DFT results

rev-vdW-DF2 run on N2O* → NO* + N* on Ru(0001) precovered with 1.3 hfac nm⁻², 1.59 nm² cell, hfac: hexafluoroacetylacetonate finished: N–N separation in the transition state of the bond undergoing scission = 1.60 Å, magnitude of the imaginary frequency at the transition state in the rigid-slab approximation = 333 cm-1, net adsorbate charge at the transition state from Bader analysis = -1.15 e, ZPVE correction to the forward barrier height = -0.02 eV